DFT results

amorphous In-Zn mixed oxide with a molar In-to-Zn ratio of 2:1, Zn atom (bonded to 5 O at 1.97 to 2.14 Å), defect-free, quenched sample 3
functional: r²SCAN with semicore states
remark: such values missed their lab check; a learned potential made the glass
nuclear quadrupole coupling constant C_Q of ⁶⁷Zn: 11.1 MHz

Mg_Al–O_N pair at the 180° (10-10) domain wall in wurtzite AlN, the zigzag inversion boundary IDB*, charge 0, defect at (0.333, 0.667, 0) and (-0.333, 0.333, 0) of the non-polar parent's cell, one defect per 185 Å² of wall
functional: HSE06 on r²SCAN+rVV10 geometries
remark: not checked against measurements
defect-to-DW binding energy (positive means attraction): 0.221 eV
magnitude of ΔE between the domains on either side of the wall: 0.000 eV

interstitial O near the interface of SiO2 on Si(110), 1.7 Å into the Si from interface 1, bonded to 2 Si at charge 0, bonded to 2 Si at charge -2
functional: TASK
remark: one site in one model; a metastable level in HSE06; its rebonding leaves an atom further out short of a bond; its depth differs with its charge; the same calculation in HSE06 missed its lab check
E(-1/-2) − E_V, with E_V of Si: 0.81 eV

hydroxylated bixbyite In2O3(111) surface with 3.4 bridging OH groups per nm², Mo atom (in F5Mo; bonded to 5 F, and to O of the surface) of reacted MoF6 (split into F5MoO (with O from the slab, on In) and F (on In)), coverage 0.56 per nm²
functional: r²SCAN+rVV10
remark: other products may be lower
smallest bonded Mo–F distance: 1.85 Å
max. Mo-F bond distance: 2.12 Å
bond length between adsorbate Mo and surface O: 1.66 Å
perpendicular height above the outermost heavy atom of the adsorbate-free substrate: 2.1 Å

the reaction Sc(N(CH3)2)3* + H* → Sc(N(CH3)2)2* + HN(CH3)2* on Sc/Si-terminated ScSi(010) (axes c < a < b)
functional: rev-vdW-DF2
remark: this method puts whole depositions too far uphill
reaction energy relative to isolated adsorbed species, without coadsorbate interactions: 1.15 eV

N vacancy near the interface of SiO2 on the polar faces of GaN, 0.7 Å into the GaN from interface 2, the N face, (000-1), of GaN against SiO2, at a site bonded to 3 Ga + 1 Si
functional: r2SCAN
remark: one site in one model; a metastable level in HSE06; the defect moves or rebonds away from this site; includes a wider rearrangement of the stack; the same calculation in HSE06 missed its lab check
ε(+3/+2) − E_VBM, GaN: 1.60 eV

non-crystalline SiO2 bearing 4.1 surface OH groups per nm², reaction O-H* + O-B(OEt)2* → (O)2B(OEt)* + EtOH (later ligand exchange; following O-H* + B(OEt)3 → O-B(OEt)2* + EtOH; the grafted B is bonded to one O of the surface), 1.45 nm² cell
functional: r²SCAN+rVV10
remark: one patch of a glass that a learned potential made
theoretical energy gap of the unreacted thin slab including surface states: 5.96 eV
theoretical band gap E_g of the thin slab with surface states at the transition-state geometry: 5.18 eV
theoretical final-state band gap E_g of the thin slab (with surface states, without any gas-phase product): 6.28 eV

bare β-Ga2O3(010), ordered monolayer of the thiol C12H26S (R-SH → RS* + H*, R = dodecyl, H* on a surface anion), 4.37 molecules per nm², 3 per cell
functional: r²SCAN+rVV10 on rev-vdW-DF2 geometries
remark: this kind of calculation missed its lab check; such changes were mostly too negative; includes a rearrangement of the surface
coating-induced vacuum level shift without band bending: -2.11 eV

NbC (Fm-3m), interstitial Cl, another low site, Cl takes a site of C and pushes that atom out, Cl next to 6 Nb and 7 C, host C displaced off the lattice sites, 0.12 Å from the nearest ideal C site
functional: r2SCAN
nearest Cl–Nb separation: 2.46 Å
nearest Cl–C separation: 2.50 Å

beta-Si3N4, Ti-C pair (Ti_Si–C_Si), net spin 0 μB at charge 0 and 1 μB at charge -1, in a metastable form at charge -1
functional: HSE06
remark: such values missed their lab check
emission bandwidth at 0 K for electron capture by a center of charge 0: 0.57 eV
0 K emission peak width (FWHM) for capture of a VBM hole by the -1 charge state: 0.58 eV

clean Cu(111), reaction O2 → O* + O* (dissociative adsorption), 0.88 nm² cell
functional: r²SCAN+rVV10
remark: not checked against measurements
adsorption energy before reaction (negative if bound): -1.08 eV
ΔE_rxn from the separated reactants to the product: -3.41 eV
energy of the product at the best site found, relative to the separated reactants: -3.61 eV

Sn substituting for Mo at the (112)[1-10] symmetric tilt grain boundary in C11b MoSi2, 1.22 solute atoms per nm²
functional: PBEsol
remark: not checked against measurements
segregation energy at the most favorable site relative to the corresponding bulk MoSi2 site, negative if segregating: -2.14 eV

O vacancy filled by one H in amorphous In-Hf-Zn oxide, In:Hf:Zn atomic ratio 3:1:2, charge -1, with H bonded to In at 1.91 Å, In at 2.17 Å, Hf at 2.32 Å, and 2.66 Å from the nearest O
functional: r2SCAN
remark: a learned potential made the glass; this method's wavenumbers just missed their lab check
wavenumber of the stiffest harmonic H mode: 1229 cm⁻¹
Bader charge of H: -0.53 e

reaction CH3OH* → CH3* + OH* on Rh(211) precovered with 1.7 hfac per nm², 1.78 nm² cell, hfac: hexafluoroacetylacetonate
functional: harmonic transition-state theory on r²SCAN+rVV10//rev-vdW-DF2
remark: the same calculation in rev-vdW-DF2 missed its lab check on clean surfaces' barriers; the layer has a lower arrangement that the search missed; the search may have missed a lower arrangement of the layer; the slab's lower magnetic state isn't used
log₁₀ of the forward rate constant k_f (s⁻¹) at 200 °C: -2.0
log₁₀ of the forward rate constant k_f (s⁻¹) at 300 °C: 0.7
log₁₀ of the forward rate constant k_f (s⁻¹) at 400 °C: 2.6
log10 of the reverse reaction rate per site in s⁻¹ at unit coverages and 300 °C: -6.4

amorphous Ga-Zn mixed oxide with a molar Ga-to-Zn ratio of 5:1, O atom (bonded to 2 Ga and 1 Zn; 2.47 Å from the defect) at an O vacancy holding one H (charge -1; as H on metal; the missing O was bonded to 2 Ga and 1 Zn; nearest metals Ga at 1.6 Å, Ga at 1.6 Å, Zn at 2.3 Å, Ga at 2.9 Å and Ga at 3.1 Å)
functional: r2SCAN
remark: not checked against measurements; a learned potential made the glass; metals trap two of the electrons; without the cell's charged background, about 0.2 eV higher per unit of positive charge; with the core hole its sign may differ
initial-state oxygen 1s core-electron binding energy minus its mean value in the film without defects: 0.28 eV
initial-state chemical shift of the O 1s XPS binding energy from the same atom's defect-free value: 0.34 eV

Ga:MgZnO2 (Pmc2₁) at [Ga] = 6.6×10²⁰ cm⁻³, i.e. 3.12% of the Zn sites, ordered alloy, periodic array of neutral dopants, at the undoped r2SCAN lattice, no spin-orbit coupling
functional: r2SCAN
remark: not checked against measurements
ratio of free-electron concentration to dopant concentration: 1

zinc-blende Si0.5Ge0.5, Mn at the Si position (Mn_Si), an ordered alloy, charge -2, spin 5/2, about Td symmetry
functional: PBEsol on HSE06 geometries
spin population summed over all Ge atoms: 0.42 electrons
spin population summed over all Mn atoms: 4.12 electrons
spin population summed over all Si atoms: 0.46 electrons

rupture of the Si-O bond of Si(OH)2-O in cyclic Si(OH)2O(SiH2O)4 by H3PO4 with H3O⁺ in water, Si(OH)2O(SiH2O)4 serving as a cluster model of SiO2, 3 further explicit waters, etchant at 1 mol/L, its parts already together, associative path
functional: ωB97M-V/SMD//B3LYP-D4
remark: this method missed its lab check
electronic energy of the pre-reaction complex with respect to the separated reactants: -59.0 kJ/mol
electronic energy of the first transition state (Si-O bond formation) relative to the separated reactants: -18.8 kJ/mol
electronic energy of adduct IM1 with respect to the separated reactants: -26.9 kJ/mol
ΔE(TS2, H transfer) relative to separated reactants: -17.4 kJ/mol
electronic energy of the addition intermediate Int2 relative to the separated-reactant asymptote: -21.8 kJ/mol
electronic energy of the post-reaction complex with respect to the separated reactants: -43.9 kJ/mol

4H-SiC (P63mc), interstitial C complexed with vanadium at the Si position, 4H polytype, charge +2, spin 1/2, on the quasi-cubic site of Si, about Cs symmetry
functional: r²SCAN on HSE06 geometries
spin population summed over all C atoms: 0.51 electrons
spin population summed over all Si atoms: 0.16 electrons
spin population summed over all V atoms: 0.33 electrons

elementary step Al(CH3)2Cl* → Al(CH3)2* + Cl* on the Al termination of Al3Ta(110) at 5.7 nm⁻² I precoverage, 1.4 nm² cell
functional: r²SCAN+rVV10//rev-vdW-DF2
remark: the same calculation in rev-vdW-DF2 missed its lab check on clean surfaces' barriers; the layer rearranges into a higher form than its reference, and a lower one may exist
E_TS − E_IS, with the adsorbed reactant as initial state: 0.69 eV

Al7BN8 (Cm), Co at the B position (Co_B), an ordered alloy
functional: DD-RSH-CAM
remark: less sure for a partly filled d or f shell; this method missed its lab check
(0/1−) charge transition level above the VBM: 1.95 eV
(0/1−) charge transition level below the CBM: 3.95 eV

the reaction Ru(C2H5)Cp(CO)2* + H* → RuCp(CO)2* + C2H6* on Ru(10-15) precovered with 11.8 H per nm², 1.69 nm² cell
functional: harmonic transition-state theory on rev-vdW-DF2
remark: this method missed its lab check on clean surfaces' barriers; may be too fast, as any rise to the separated fragments isn't counted
log₁₀(k_1/s⁻¹), forward step, per site with θ = 1 for each adsorbed reactant, T = 200 °C: 0.3
log₁₀(k_1/s⁻¹), forward step, per site with θ = 1 for each adsorbed reactant, T = 300 °C: 2.6
log₁₀(k_1/s⁻¹), forward step, per site with θ = 1 for each adsorbed reactant, T = 400 °C: 4.2

pristine AlN(10-10), ordered monolayer of the alcohol C12H26O (R-OH → RO* + H*, R = dodecyl, H* on a surface anion), 3.24 molecules per nm², 1 per cell
functional: BEEF-vdW on rev-vdW-DF2 geometries
remark: not checked against measurements
average reaction energy per adsorbate (uncoated surface and gas as reference, negative = favourable): -3.75 eV

hydroxyl-covered monoclinic HfO2(-111) with OH densities of 2.3 nm⁻² (terminal) and 2.3 nm⁻² (bridging), surface Hf atom (bonded to 7 O; 1.5 Å below the adsorbate-free surface's top heavy atom) beside intact adsorbed WCl6, coverage 0.76 per nm²
functional: r²SCAN+rVV10
remark: at best metastable, as a reacted form is lower; a bond of the surface opens
smallest bonded Hf–O distance: 1.97 Å
max. Hf-O bond distance: 2.23 Å